DFT-PBEsol gives the band of the O-H stretch of OH bonded to Si (one mode per cell) at the reacting site after the step O-HfCl3* + glycol → O-HfCl2(OCH2CH2OH)* + HCl (earlier: HfCl4 binds at O-H and loses Cl as HCl) on Q³ α-cristobalite SiO2(101) surface (4.9 SiOH nm⁻²) (1.6 nm² cell) (remark: such values missed their lab check in r2SCAN+rVV10; another conformer than in r2SCAN+rVV10; the product may have lower forms) a harmonic wavenumber of 3627 cm-1.